Relaxed structures from a DFT study of these cases:
- an O vacancy with added NH near the interface of monoclinic HfO2(001) on amorphous SiO2
- an O vacancy near the interface of monoclinic HfO2(001) on amorphous SiO2

They can include metastable forms and reference structures, such as a clean host or a free molecule. Learned potentials proposed many of the starting structures, and made any amorphous part.

A periodic cell (HHf50NO177Si39, charge +4), relaxed in r2SCAN:
268
Lattice="11.4649 0 0 0.1224 11.5557 0 0 0 26.6217" pbc="T T T"
O 0.545 4.056 0.036
O 10.486 1.817 0.093
O 2.89 8.617 0.094
O 7.94 8.826 0.11
O 3.44 11.294 0.1
O 1.184 6.717 0.199
O 6.121 4.131 0.294
O 2.789 2.263 0.521
O 9.652 5.267 0.538
O 0.598 9.288 0.507
O 7.449 0.221 0.639
Hf 5.677 11.37 0.632
O 5.472 6.963 0.769
Hf 3.554 6.747 0.904
Hf 10.001 8.991 0.945
Hf 0.782 2.208 1.19
Hf 7.745 4.471 1.2
Hf 9.13 0.76 1.377
Hf 4.703 3.159 1.356
Hf 0.134 5.56 1.545
Hf 2.4 10.069 1.536
Hf 6.826 7.98 1.651
O 1.184 0.282 1.795
O 8.287 2.663 1.805
O 3.586 4.87 1.759
O 5.825 9.7 1.889
O 10.639 7.335 2.013
O 5.465 1.434 2.382
O 10.133 10.668 2.423
O 0.906 3.75 2.534
O 7.751 6.141 2.451
O 3.28 8.325 2.586
O 10.811 1.726 2.737
O 8.61 8.651 2.726
O 6.29 4.011 2.81
O 1.65 6.253 2.84
O 3.835 10.938 2.805
O 3.52 2.813 3.247
O 10.326 5.087 3.235
O 8.144 0.53 3.298
O 1.238 9.699 3.302
O 5.899 7.556 3.509
Hf 7.122 2.256 3.634
Hf 0.321 11.516 3.629
Hf 2.607 4.585 3.658
Hf 9.491 6.934 3.668
Hf 4.823 9.309 3.724
Hf 3.962 1.019 4.011
Hf 10.847 3.32 4.112
Hf 6.315 5.66 4.121
Hf 1.764 7.896 4.115
Hf 8.667 10.274 4.077
O 1.926 0.735 4.444
O 8.84 3.009 4.503
O 4.313 5.368 4.473
O 6.65 10.015 4.459
O 11.218 7.529 4.59
O 5.851 1.261 5.056
O 1.289 3.575 5.111
O 8.201 5.885 5.108
O 10.548 10.491 5.095
O 3.639 8.188 5.188
O 11.125 1.422 5.347
O 6.566 3.728 5.375
O 2.043 6.019 5.422
O 8.926 8.343 5.382
O 4.347 10.653 5.377
O 3.582 1.981 5.947
O 10.479 4.354 5.964
O 1.37 8.905 6.008
O 8.279 11.261 5.961
O 5.954 6.531 6.076
Hf 1.579 1.68 6.255
Hf 8.459 4.029 6.284
Hf 3.935 6.311 6.319
Hf 10.841 8.587 6.315
Hf 6.274 10.936 6.257
Hf 9.904 0.383 6.696
Hf 5.318 2.691 6.684
Hf 0.749 5.011 6.728
Hf 7.691 7.314 6.739
Hf 3.121 9.597 6.751
O 4.32 4.462 7.138
O 6.67 9.075 7.1
O 2.116 11.367 7.105
O 8.977 2.218 7.151
O 11.3 6.808 7.256
O 6.212 1.006 7.696
O 1.622 3.325 7.732
O 10.899 10.23 7.73
O 8.555 5.641 7.757
O 4.003 7.894 7.816
O 4.76 10.491 7.949
O 0.093 1.248 7.967
O 6.991 3.602 7.971
O 2.426 5.888 8.026
O 9.344 8.179 8.044
O 8.867 0.078 8.559
O 4.278 2.365 8.6
O 11.143 4.683 8.663
O 6.655 7.025 8.742
O 2.058 9.233 8.726
Hf 7.896 1.851 8.857
Hf 3.287 4.101 8.902
Hf 5.69 8.793 8.905
Hf 1.076 11.037 8.876
Hf 10.2 6.471 9.003
Hf 4.698 0.522 9.283
Hf 0.095 2.836 9.334
Hf 9.417 9.814 9.327
Hf 7.043 5.16 9.367
Hf 2.506 7.37 9.374
O 7.429 9.643 9.644
O 2.689 0.214 9.72
O 5.019 4.847 9.848
O 9.593 2.384 9.932
O 0.481 7.204 9.991
O 6.572 0.824 10.302
O 2.002 2.991 10.326
O 8.901 5.36 10.335
O 11.301 10.038 10.4
O 0.407 0.944 10.537
O 7.279 3.275 10.517
O 4.325 7.655 10.509
O 5.175 10.215 10.499
O 2.693 5.473 10.595
O 9.503 7.928 10.789
O 9.012 10.96 11.149
O 4.302 1.448 11.197
O 11.213 3.749 11.287
Hf 2.293 1.201 11.47
Hf 9.161 3.707 11.548
O 2.581 9.623 11.547
Hf 7.103 10.628 11.47
Hf 4.623 5.77 11.634
O 6.63 5.967 11.56
Hf 11.367 8.268 11.703
Hf 6.125 2.234 11.825
Hf 10.574 0.168 11.865
Hf 1.545 4.408 11.982
O 6.801 8.651 12.064
N 3.104 10.61 12.063
Hf 4.682 9.091 12.151
Hf 8.181 7.054 12.302
O 1.651 7.555 12.443
O 4.892 3.811 12.523
O 10.682 9.892 12.841
O 7.278 0.776 12.871
O 9.694 1.712 12.914
O 2.495 2.778 12.911
O 7.64 3.163 13.036
O 9.292 5.165 12.962
O 0.847 0.518 13.053
O 3.02 5.426 13.145
O 5.661 10.629 13.147
O 10.416 7.298 13.23
O 4.19 7.492 13.225
O 0.467 5.185 13.404
Si 3.948 3.024 13.631
Si 2.654 6.962 13.573
H 10.157 9.675 13.627
O 4.8 1.593 13.701
Si 8.263 1.816 13.717
Si 10.519 5.768 13.873
O 7.97 7.197 14.24
O 1.579 9.864 14.267
Si 5.15 0.087 14.354
Si 0.919 11.35 14.522
O 3.997 10.97 15.028
O 3.815 3.592 15.075
O 2.209 7.429 15.056
O 10.869 11.175 15.105
O 8.194 1.805 15.325
O 10.387 5.401 15.432
O 9.058 9.277 15.359
O 6.224 0.293 15.494
Si 1.608 8.851 15.572
O 1.683 0.514 15.66
Si 8.259 7.855 15.694
O 11.536 8.804 16.037
Si 10.363 9.931 16.078
Si 6.902 1.5 16.341
Si 3.016 11.166 16.314
O 5.956 2.82 16.403
O 6.844 8.05 16.392
Si 4.569 3.679 16.517
O 4.769 5.256 16.728
O 2.492 9.663 16.67
O 9.137 7.054 16.804
Si 10.294 5.93 16.988
O 0.235 6.597 17.411
O 3.564 0.418 17.508
O 3.514 3.056 17.548
O 10.061 10.437 17.536
O 4.64 7.812 17.602
O 7.191 0.923 17.807
Si 6.138 8.429 17.796
Si 4.243 6.261 17.906
O 6.365 10.017 17.87
O 2.663 6.122 18.085
O 10.002 4.815 18.151
Si 3.113 1.738 18.388
O 1.534 1.625 18.65
Si 1.221 6.472 18.697
Si 7.006 11.182 18.796
Si 10.007 10.683 19.144
O 5.029 5.747 19.21
O 6.705 7.769 19.172
O 10.72 0.458 19.443
O 1.293 7.851 19.509
O 8.426 10.804 19.482
Si 10.724 4.473 19.62
O 0.649 5.305 19.645
O 3.981 1.792 19.72
Si 0.4 1.527 19.821
O 11.086 2.928 19.841
O 10.712 9.456 19.919
O 5.864 11.397 19.901
Si 6.186 6.499 20.049
O 7.419 5.512 20.311
O 1.78 10.222 20.446
Si 0.711 8.994 20.47
Si 4.786 0.831 20.74
O 9.817 4.889 20.889
O 1.158 1.095 21.205
O 5.851 1.723 21.539
Si 8.356 5.029 21.54
O 5.488 6.858 21.476
O 3.629 0.067 21.604
Si 2.148 11.316 21.604
O 5.252 4.212 21.947
O 0.565 8.503 22.012
O 7.777 3.605 22.119
Si 6.275 3.026 22.368
Si 5.049 5.711 22.536
O 8.329 6.171 22.715
O 1.649 10.66 23.028
O 3.553 5.813 23.079
Si 0.736 9.334 23.391
O 6.001 5.813 23.846
O 6.081 2.512 23.909
Si 7.4 6.567 23.995
O 10.753 9.751 23.968
O 10.142 0.663 24.319
O 1.704 4.682 24.339
O 7.136 8.134 24.258
O 11.248 2.956 24.397
Si 3.223 5.152 24.524
O 8.267 10.411 24.51
O 3.545 1.397 24.581
O 1.352 8.407 24.575
O 10.698 5.468 24.754
Si 9.803 10.738 24.794
Si 4.817 2.415 24.883
O 4.115 3.858 24.948
Si 0.335 4.334 25.038
Si 11.093 1.588 25.186
O 8.123 5.984 25.344
Si 7.276 9.384 25.277
O 1.128 1.06 25.695
O 3.462 6.2 25.684
O 5.932 10.152 25.712
Si 9.676 6.174 25.773
Si 2.769 1.066 25.964
O 10.136 7.683 26.019
Si 1.392 8.199 26.167
O 5.219 1.793 26.363
O 9.97 10.749 26.428

A periodic cell (HHf50NO177Si39, charge +4, net moment 2 μB), relaxed in r2SCAN:
268
Lattice="11.4649 0 0 0.1224 11.5557 0 0 0 26.6217" pbc="T T T"
O 0.548 4.059 0.035
O 10.487 1.821 0.091
O 2.894 8.618 0.091
O 7.943 8.829 0.11
O 3.441 11.295 0.098
O 1.189 6.718 0.201
O 6.12 4.132 0.294
O 2.791 2.265 0.521
O 9.656 5.269 0.541
O 0.601 9.289 0.503
O 7.45 0.227 0.632
Hf 5.679 11.372 0.628
O 5.48 6.965 0.764
Hf 3.563 6.749 0.899
Hf 10.005 8.994 0.943
Hf 0.783 2.212 1.189
Hf 7.745 4.477 1.198
Hf 9.13 0.765 1.372
Hf 4.703 3.161 1.355
Hf 0.138 5.562 1.547
Hf 2.403 10.07 1.533
Hf 6.83 7.984 1.651
O 1.185 0.285 1.79
O 8.288 2.669 1.803
O 3.59 4.875 1.761
O 5.827 9.703 1.887
O 10.643 7.338 2.012
O 5.467 1.438 2.38
O 10.135 10.674 2.417
O 0.911 3.751 2.536
O 7.755 6.145 2.454
O 3.282 8.327 2.584
O 10.813 1.731 2.735
O 8.614 8.654 2.723
O 6.293 4.017 2.811
O 1.65 6.253 2.845
O 3.836 10.942 2.801
O 3.524 2.818 3.25
O 10.33 5.09 3.237
O 8.144 0.535 3.289
O 1.241 9.701 3.297
O 5.899 7.558 3.507
Hf 7.127 2.263 3.631
Hf 0.324 11.52 3.624
Hf 2.61 4.589 3.662
Hf 9.495 6.938 3.667
Hf 4.824 9.312 3.722
Hf 3.964 1.021 4.009
Hf 10.853 3.324 4.114
Hf 6.317 5.665 4.125
Hf 1.767 7.899 4.113
Hf 8.67 10.28 4.069
O 1.928 0.743 4.44
O 8.844 3.015 4.504
O 4.316 5.372 4.479
O 6.652 10.017 4.454
O 11.221 7.528 4.589
O 5.853 1.268 5.053
O 1.294 3.58 5.117
O 8.205 5.892 5.113
O 10.549 10.496 5.083
O 3.643 8.191 5.189
O 11.13 1.429 5.343
O 6.571 3.734 5.377
O 2.047 6.024 5.429
O 8.93 8.348 5.382
O 4.348 10.658 5.37
O 8.28 11.275 5.944
O 3.586 1.981 5.955
O 10.484 4.363 5.968
O 1.371 8.907 5.997
O 5.959 6.541 6.08
Hf 6.277 10.948 6.246
Hf 1.582 1.68 6.256
Hf 8.465 4.037 6.285
Hf 3.938 6.318 6.324
Hf 10.845 8.59 6.311
Hf 9.907 0.39 6.685
Hf 5.322 2.696 6.686
Hf 0.752 5.018 6.737
Hf 7.7 7.318 6.743
Hf 3.116 9.602 6.747
O 8.985 2.23 7.149
O 4.323 4.467 7.143
O 6.69 9.091 7.102
O 2.105 11.363 7.091
O 11.308 6.815 7.264
O 6.219 1.013 7.69
O 1.629 3.328 7.744
O 10.896 10.241 7.705
O 8.561 5.647 7.77
O 4.011 7.9 7.825
O 4.764 10.5 7.934
O 0.094 1.25 7.968
O 6.996 3.612 7.974
O 2.432 5.896 8.033
O 9.348 8.178 8.045
O 8.853 0.086 8.534
O 4.302 2.375 8.611
O 11.152 4.69 8.678
O 6.649 7.033 8.747
O 2.051 9.23 8.704
Hf 7.902 1.862 8.849
Hf 3.292 4.099 8.902
Hf 5.693 8.811 8.886
Hf 1.075 11.031 8.879
Hf 10.213 6.485 9.019
Hf 4.702 0.518 9.279
Hf 0.107 2.833 9.338
Hf 9.412 9.829 9.305
Hf 7.053 5.172 9.37
Hf 2.5 7.379 9.384
O 2.7 0.244 9.678
O 7.433 9.636 9.658
O 5.03 4.854 9.849
O 9.599 2.394 9.929
O 0.495 7.224 9.993
O 6.576 0.839 10.293
O 2.02 2.953 10.345
O 11.225 10.054 10.343
O 8.9 5.38 10.364
O 0.418 0.937 10.533
O 7.287 3.286 10.525
O 5.187 10.195 10.491
O 2.701 5.447 10.591
O 4.289 7.684 10.559
O 9.539 7.926 10.804
O 9.003 11.019 11.121
O 4.316 1.423 11.21
O 11.225 3.749 11.287
Hf 7.111 10.662 11.446
Hf 2.321 1.164 11.454
O 1.937 9.946 11.515
Hf 9.175 3.698 11.553
Hf 4.626 5.743 11.638
O 6.628 6.006 11.566
Hf 11.438 8.315 11.713
Hf 6.131 2.237 11.828
Hf 10.58 0.173 11.858
Hf 1.559 4.387 11.988
O 6.845 8.679 12.103
N 2.949 10.344 12.096
Hf 4.816 9.012 12.164
Hf 8.252 7.02 12.283
O 1.726 7.538 12.391
O 4.896 3.806 12.523
O 10.639 9.902 12.825
O 7.274 0.772 12.875
O 9.693 1.72 12.906
O 2.506 2.757 12.905
O 7.647 3.165 13.04
O 9.326 5.174 12.963
O 0.845 0.529 13.066
O 3.04 5.419 13.145
O 5.555 10.68 13.089
O 10.501 7.294 13.222
O 4.226 7.478 13.262
O 0.497 5.149 13.427
Si 3.945 3.027 13.636
Si 2.674 6.96 13.569
H 10.129 9.692 13.623
O 4.808 1.611 13.719
Si 8.265 1.812 13.717
Si 10.563 5.769 13.88
O 8.025 7.201 14.22
O 1.52 9.849 14.29
Si 5.114 0.094 14.354
Si 0.9 11.349 14.529
O 2.179 7.422 15.037
O 3.975 10.979 15.045
O 3.805 3.605 15.075
O 10.842 11.181 15.101
O 8.189 1.789 15.323
O 10.405 5.41 15.437
O 9.045 9.286 15.371
O 6.226 0.259 15.467
Si 1.577 8.838 15.582
O 1.656 0.493 15.689
Si 8.271 7.85 15.687
O 11.512 8.805 16.075
Si 10.349 9.944 16.088
Si 6.892 1.466 16.328
Si 2.992 11.145 16.331
O 5.936 2.78 16.391
O 6.843 8.024 16.37
Si 4.56 3.655 16.519
O 4.781 5.226 16.748
O 2.486 9.633 16.673
O 9.143 7.055 16.806
Si 10.303 5.934 16.995
O 0.245 6.597 17.42
O 3.543 0.388 17.532
O 3.498 3.027 17.537
O 10.046 10.469 17.539
O 4.647 7.786 17.596
O 7.184 0.893 17.794
Si 6.147 8.401 17.782
Si 4.248 6.239 17.915
O 6.373 9.989 17.866
O 2.668 6.105 18.091
O 10.008 4.819 18.157
Si 3.1 1.72 18.395
O 1.522 1.614 18.662
Si 1.23 6.468 18.706
Si 7.001 11.16 18.793
O 5.027 5.734 19.227
O 6.719 7.742 19.156
Si 9.999 10.683 19.151
O 10.706 0.456 19.475
O 1.309 7.848 19.517
O 8.418 10.792 19.493
Si 10.728 4.474 19.627
O 3.976 1.79 19.721
O 0.653 5.304 19.655
Si 0.392 1.524 19.837
O 11.084 2.928 19.849
O 10.716 9.447 19.903
O 5.853 11.386 19.889
Si 6.195 6.486 20.05
O 7.425 5.497 20.315
O 1.776 10.227 20.447
Si 0.713 8.994 20.467
Si 4.786 0.826 20.735
O 9.824 4.89 20.898
O 1.157 1.097 21.219
O 5.858 1.716 21.528
Si 8.361 5.021 21.546
O 5.504 6.854 21.479
O 3.631 0.065 21.605
Si 2.149 11.316 21.609
O 5.259 4.208 21.948
O 0.561 8.505 22.01
O 7.783 3.595 22.123
Si 6.279 3.017 22.364
Si 5.056 5.707 22.536
O 8.33 6.164 22.721
O 1.654 10.655 23.031
O 3.558 5.811 23.073
Si 0.737 9.332 23.39
O 6.079 2.501 23.903
O 6.002 5.809 23.851
Si 7.4 6.564 24
O 10.756 9.752 23.968
O 10.143 0.665 24.316
O 1.705 4.689 24.337
O 7.14 8.131 24.26
O 11.253 2.958 24.395
Si 3.226 5.153 24.519
O 8.269 10.411 24.507
O 3.543 1.396 24.579
O 1.353 8.401 24.573
O 10.698 5.468 24.755
Si 9.805 10.74 24.792
Si 4.816 2.413 24.88
O 4.117 3.857 24.942
Si 0.338 4.336 25.037
Si 11.095 1.59 25.184
Si 7.279 9.384 25.275
O 8.123 5.982 25.35
O 1.128 1.062 25.695
O 3.468 6.199 25.681
O 5.935 10.152 25.71
Si 9.678 6.173 25.775
Si 2.769 1.067 25.964
O 10.138 7.683 26.019
Si 1.395 8.199 26.165
O 5.218 1.794 26.361
O 9.972 10.751 26.425

A periodic cell (HHf50NO177Si39), relaxed in r2SCAN:
268
Lattice="11.4649 0 0 0.1224 11.5557 0 0 0 26.6217" pbc="T T T"
O 10.501 1.85 0.124
O 0.544 4.091 0.065
O 2.893 8.648 0.106
O 7.951 8.844 0.123
O 3.456 11.326 0.099
O 1.176 6.746 0.212
O 6.17 4.162 0.306
O 2.787 2.304 0.514
O 9.662 5.311 0.546
O 0.601 9.328 0.521
O 7.462 0.274 0.622
Hf 5.691 11.412 0.69
O 5.469 7.022 0.774
Hf 3.558 6.789 0.976
Hf 10.011 9.027 0.991
Hf 0.793 2.245 1.236
Hf 7.774 4.503 1.249
Hf 9.133 0.795 1.413
Hf 4.739 3.195 1.382
Hf 0.15 5.596 1.595
Hf 2.423 10.107 1.563
Hf 6.84 7.999 1.69
O 1.215 0.33 1.797
O 8.332 2.704 1.824
O 3.633 4.903 1.764
O 5.88 9.744 1.904
O 10.657 7.37 2.021
O 5.489 1.46 2.364
O 10.15 10.703 2.42
O 7.769 6.177 2.474
O 0.93 3.788 2.554
O 3.312 8.372 2.582
O 8.634 8.681 2.735
O 10.836 1.758 2.763
O 6.315 4.033 2.831
O 1.709 6.289 2.824
O 3.877 10.977 2.788
O 3.547 2.855 3.223
O 10.348 5.129 3.248
O 8.15 0.568 3.285
O 1.259 9.743 3.278
O 5.909 7.594 3.509
Hf 0.238 0.015 3.673
Hf 7.169 2.311 3.695
Hf 2.646 4.628 3.704
Hf 9.521 6.987 3.727
Hf 4.864 9.367 3.761
Hf 3.997 1.068 4.032
Hf 1.8 7.95 4.142
Hf 8.696 10.319 4.11
Hf 10.886 3.368 4.17
Hf 6.346 5.701 4.181
O 1.965 0.768 4.447
O 8.883 3.033 4.534
O 4.347 5.4 4.483
O 6.686 10.04 4.474
O 11.258 7.566 4.588
O 5.886 1.331 5.036
O 1.334 3.65 5.107
O 8.249 5.943 5.128
O 10.578 10.565 5.073
O 3.673 8.264 5.169
O 11.186 1.484 5.366
O 6.632 3.797 5.395
O 2.09 6.095 5.426
O 8.981 8.407 5.382
O 4.407 10.74 5.366
O 3.617 2.083 5.885
O 1.394 9.021 5.926
O 8.312 11.344 5.922
O 10.524 4.41 5.97
O 5.983 6.615 6.056
Hf 1.627 1.751 6.307
Hf 6.317 10.978 6.31
Hf 8.509 4.064 6.363
Hf 3.957 6.371 6.383
Hf 10.883 8.643 6.357
Hf 9.94 0.428 6.737
Hf 5.34 2.757 6.715
Hf 0.801 5.079 6.793
Hf 7.728 7.365 6.794
Hf 3.144 9.67 6.76
O 4.399 4.547 7.143
O 6.767 9.153 7.124
O 2.239 11.496 7.134
O 9.043 2.269 7.19
O 11.366 6.883 7.259
O 6.244 1.071 7.66
O 1.672 3.376 7.708
O 10.928 10.291 7.687
O 8.612 5.67 7.78
O 4.036 7.979 7.766
O 0.146 1.287 7.986
O 7.049 3.634 8.003
O 9.384 8.211 8.028
O 4.823 10.528 7.953
O 2.482 5.944 8.052
O 8.818 0.068 8.498
O 4.251 2.409 8.504
O 2.025 9.298 8.516
O 11.175 4.721 8.639
O 6.689 7.045 8.67
Hf 7.941 1.877 8.93
Hf 1.153 11.122 8.931
Hf 3.357 4.221 8.98
Hf 5.704 8.825 8.966
Hf 10.263 6.534 9.067
Hf 4.731 0.61 9.301
Hf 0.201 2.907 9.394
Hf 7.131 5.224 9.43
Hf 9.416 9.841 9.371
Hf 2.555 7.571 9.456
O 7.447 9.474 9.789
O 2.781 0.087 9.863
O 5.134 4.908 9.851
O 9.681 2.333 9.982
O 0.577 7.136 9.953
O 6.591 0.863 10.245
O 2.04 3.223 10.287
O 11.298 10.164 10.274
O 8.992 5.402 10.412
O 4.447 7.745 10.364
O 7.378 3.323 10.536
O 5.197 10.242 10.541
O 0.548 1.032 10.56
O 2.866 5.627 10.618
O 9.763 7.928 10.691
O 4.33 1.72 11.012
O 2.116 8.979 11.149
O 8.983 11.072 11.062
O 11.264 3.881 11.267
O 6.742 6.231 11.508
Hf 9.224 3.662 11.61
Hf 4.735 5.958 11.619
Hf 7.105 10.465 11.642
Hf 10.587 0.191 11.745
Hf 2.438 1.151 11.656
Hf 0.181 8.281 11.664
Hf 6.13 2.225 11.809
Hf 1.585 4.605 12
Hf 3.874 9.588 11.964
O 5.043 3.946 12.446
Hf 8.465 7.037 12.383
O 1.494 6.908 12.497
O 7.944 8.912 12.473
O 10.66 9.866 12.712
O 7.251 0.701 12.8
O 2.562 2.929 12.825
N 3.414 11.351 12.831
O 9.667 1.698 12.874
O 4.004 7.766 12.988
H 9.752 9.602 12.957
O 0.676 0.475 13.077
O 7.638 3.111 13.057
O 9.4 5.001 13.087
O 5.637 10.323 13.117
O 3.306 5.428 13.224
O 10.539 7.135 13.172
O 4.847 1.719 13.538
Si 4.038 3.171 13.511
O 0.525 4.833 13.645
Si 2.726 6.908 13.55
Si 8.222 1.718 13.659
Si 10.644 5.637 13.94
Si 4.817 11.458 14.04
O 1.465 9.654 14.172
O 8.06 6.933 14.342
Si 0.849 11.179 14.445
O 3.875 3.624 15.009
O 2.237 7.31 15.042
O 10.823 10.98 15.101
O 5.867 0.305 15.2
O 4.01 10.584 15.209
O 8.094 1.591 15.258
O 10.442 5.443 15.535
Si 1.474 8.666 15.495
O 1.655 0.3 15.589
O 8.864 9.156 15.552
Si 8.164 7.677 15.754
O 11.373 8.505 15.841
Si 10.3 9.726 16.009
Si 6.697 1.292 16.117
Si 2.913 10.91 16.31
O 5.918 2.701 16.421
O 6.693 7.809 16.383
Si 4.524 3.522 16.47
O 2.211 9.477 16.692
O 4.721 5.062 16.896
O 8.989 6.923 16.959
Si 10.226 5.893 17.073
O 3.389 2.81 17.368
O 10.267 10.226 17.523
O 3.344 0.148 17.594
O 7.061 0.669 17.573
O 0.096 6.625 17.623
O 4.491 7.642 17.641
Si 5.994 8.259 17.753
O 6.177 9.844 17.852
Si 4.124 6.094 17.984
O 2.542 5.943 18.14
O 9.974 4.704 18.191
Si 2.988 1.568 18.302
O 1.412 1.578 18.64
Si 6.93 11.031 18.646
Si 1.149 6.367 18.811
O 6.598 7.653 19.149
Si 9.992 10.526 19.074
O 8.381 10.625 19.282
O 4.864 5.679 19.359
O 10.631 0.332 19.474
O 3.903 1.708 19.614
Si 10.657 4.364 19.657
O 0.595 5.168 19.739
O 1.313 7.706 19.68
Si 0.304 1.422 19.815
O 5.897 11.382 19.841
O 10.963 2.809 19.909
O 10.672 9.341 19.958
Si 6.093 6.433 20.078
O 7.333 5.443 20.324
Si 0.673 8.91 20.519
O 1.741 10.138 20.451
Si 4.755 0.793 20.63
O 9.746 4.826 20.913
O 1.111 1.012 21.186
O 3.619 0.01 21.521
O 5.753 1.747 21.457
Si 8.286 4.991 21.547
O 5.488 6.859 21.533
Si 2.138 11.257 21.57
O 5.196 4.224 22.006
O 7.71 3.568 22.13
O 0.523 8.481 22.078
Si 6.199 2.998 22.348
Si 5.032 5.727 22.599
O 8.278 6.157 22.702
O 1.684 10.631 23.021
O 3.54 5.865 23.139
Si 0.737 9.344 23.426
O 6.034 2.446 23.872
O 5.995 5.83 23.898
Si 7.396 6.591 24.009
O 10.77 9.811 23.99
O 7.134 8.161 24.267
O 10.122 0.708 24.35
O 11.239 2.988 24.431
O 1.715 4.675 24.371
O 8.274 10.421 24.519
O 3.517 1.429 24.59
Si 3.222 5.179 24.58
O 1.352 8.422 24.605
O 10.72 5.509 24.769
Si 9.802 10.774 24.826
Si 4.801 2.422 24.894
O 4.147 3.889 24.939
Si 0.338 4.362 25.076
Si 11.093 1.615 25.222
O 8.155 6.022 25.331
Si 7.278 9.408 25.308
O 1.124 1.062 25.686
O 3.453 6.212 25.743
O 5.943 10.188 25.735
Si 9.699 6.222 25.793
Si 2.759 1.093 25.985
O 10.149 7.733 26.021
Si 1.392 8.229 26.203
O 5.222 1.829 26.365
O 9.974 10.779 26.446
